r2SCAN gives an O atom (bonded to 2 In and 1 Ga; 3.21 Å from the defect) at interstitial H (charge -1; as H on metal; nearest metals Ga at 1.7 Å, Zn at 1.8 Å, Zn at 2.6 Å, In at 3.0 Å and Ga at 3.1 Å) in amorphous InGaZnO4 cooled from the melt at 270 K/ps (remark: not checked against measurements; a learned potential made the glass; usually not the lowest form at this charge; without the cell's charged background, about 0.2 eV higher per unit of positive charge; with the core hole its sign may differ) an initial-state O 1s binding energy relative to the average for oxygen in the defect-free film of -0.37 eV and an O 1s BE shift (initial state only, same atom, defective minus pristine) of -0.09 eV.
r2SCAN+rVV10 gives the band of the Si-O stretch of OH bonded to Si (mixed with the bend of OH bonded to Si; motion of the slab's own bonds; 3 modes per cell) at the reacting site before the step O-H* + MoOCl4 → O-MoOCl3* + HCl on (101)-oriented alpha-cristobalite SiO2 with 4.9 Q3 Si-OH surface sites per nm² (in-plane cell area of 1.6 nm²) a d_avg of the bonds involved in the stretching mode of 1.630 Å, a longitudinal Cartesian force constant between the bonded atoms of 26.2 eV/Å² and a relative contribution of the named vibration to the band of 50 %.
r2SCAN+rVV10 gives the reaction Hf(OtBu)4 → Hf(OtBu)3* + OtBu* (Hf(OtBu)4 = tetrakis(tert-butoxo)hafnium) at a full inhibitor layer of 3-hexyne (bound by hexyne → C6H9* + ½ H2; 2.7 per nm²) on clean copper (111) surface (A = 1.48 nm² per cell) (remark: not checked against measurements) a reaction energy with the products still adsorbed, referenced to the separated reactants of 2.72 eV.
HSE06 predicts that a carbon-on-oxygen substitution adjacent to a nitrogen-on-oxygen substitution in alpha-aluminium oxide (space group R-3c, rhombohedral) (charge +2, spin 1/2, about C1 symmetry, nucleus: Al with 5 O at 1.86 to 2.00 Å and 1 N at 1.96 Å, 2.86 Å from the atom with the most spin) (remark: the isotropic part lacks core polarization) has an isotropic ²⁷Al HFCC of 29.2 MHz and an axial part b of the aluminum-27 hyperfine interaction (A∥ = A_iso + 2b) of 2.36 MHz.
r2SCAN on HSE06 geometries predicts that a cobalt interstitial in 4H-silicon carbide (space group P63mc, hexagonal) (4H polytype, charge state +1, S = 1, approximate C_3v symmetry) has a total spin-up minus spin-down population of the C atoms of 0.26 electrons, a total spin-up minus spin-down population of the Co atoms of 1.59 electrons and a total spin-up minus spin-down population of the Si atoms of 0.15 electrons.
r2SCAN+rVV10//rev-vdW-DF2 gives the reaction acac* + CH3OH* → Hacac* + CH3O* on Ru(10-15) (Hacac: acetylacetone (enol), acac: acetylacetonate) (remark: the same calculation in rev-vdW-DF2 missed its lab check; a lower minimum lies just before the saddle) an activation barrier from reactants adsorbed at infinite separation of 0.35 eV.
HSE06-D3(BJ)//r2SCAN+rVV10 with a CCSD(T) cluster correction gives the etch step (*Si)SiH2F + H2O(g) → *SiH + SiH2F(OH)(g) (H2O breaking the last Si-Si back bond) on Si(111) with a monolayer of H (one on each outermost Si atom) (simulation cell of 1.15 nm²) (remark: r2SCAN+rVV10 missed its lab check on barriers) an activation energy from the adsorbed state of 1.37 eV, a transition-state energy relative to the separated reactants of 1.19 eV, a ΔE‡_rev (adsorbed products → TS) of 2.27 eV and an effective activation energy Ea,eff (largest rise from any state to any subsequent state, desorption included) of 1.37 eV.
r2SCAN+rVV10 predicts that a full inhibitor layer of (dimethylamino)trimethylsilane (bound by SiMe3(NMe2) → SiC5H14N* + ½ H2) on clean molybdenum (110) surface (surface cell area 1.54 nm², 2.0 molecules nm⁻²) has an average C-Mo distance in the surface bonds of 2.36 Å, an average N-Mo distance in the surface bonds of 2.44 Å, a Bader charge of the largest adsorbed moiety of a molecule, averaged over the molecules of -0.69 e and a supercell dipole moment change from the uninhibited surface, positive when the positive end points to the vacuum of 1.62 e Å.
r2SCAN gives a calcium-on-gallium substitution adjacent to a hydrogen interstitial in wurtzite gallium(III) nitride (charge 0, Cs symmetry, local vibrational mode: the 2nd highest of 4, a bend or wag of H across its bond to N) a harmonic frequency ω of 1078 cm⁻¹ and a harmonic frequency with the defect's H replaced by D of 782 cm⁻¹.
r2SCAN + spin-orbit coupling gives hexagonal LiIr intermetallic (space group P-6m2, hexagonal) (r2SCAN-optimized geometry) a ρ₀λ product along a (constant mean free path approximation) of 6.77 ×10⁻¹⁶ Ω m², a ρ₀λ product along c (constant mean free path approximation) of 381 ×10⁻¹⁶ Ω m² and a constant-mean-free-path ρλ (harmonic mean over the three principal axes) of 10.1 ×10⁻¹⁶ Ω m².
HISS predicts that substitutional fluorine in diamond (carbon) (overall spin moment 2 μB when the defect charge is -1, 1 μB when it is -2) (remark: such barriers missed their lab check, and real ones can be far lower) has a non-radiative electron-capture barrier by Marcus theory, starting from charge state -1 of 0.11 eV.
PBE0-D4//rev-vdW-DF2 predicts that the solid phase of SiCl4 (molecular crystal, SG P21/c, 4 f.u./primitive cell, hypothetical packing modeled on the Ge analog) (remark: the same calculation in rev-vdW-DF2 missed its lab check on differences between like compounds; melting and decomposition are ignored) has a common logarithm of the equilibrium vapor pressure in Pa at -100 °C of -1.8, a common logarithm of the equilibrium vapor pressure in Pa at -50 °C of 1.5, a common logarithm of the equilibrium vapor pressure in Pa at 0 °C of 3.6, a common logarithm of the equilibrium vapor pressure in Pa at 25 °C of 4.4 and a T_sub(P_vap = 1 Torr) of 235 K.
transition-state theory on rev-vdW-DF2//r2SCAN+rVV10 predicts that dimethylbis(methylcyclopentadienyl)hafnium adsorbed on a full inhibitor layer of bis(dimethylamino)dimethylsilane (bound by SiMe2(NMe2)2 + H* → SiC4H12N* + C2H7N; 1.7 per nm²) on amorphous HfO2 surface with an OH density of 6.7 nm⁻² (surface cell area 1.19 nm², p = 10 Pa) (remark: not checked against measurements; crowded by its periodic images; one patch of a glass that a learned potential made; with estimated vibrations) has a log10 θeq of the intact molecule at 250 °C, neglecting reactions of -9.6.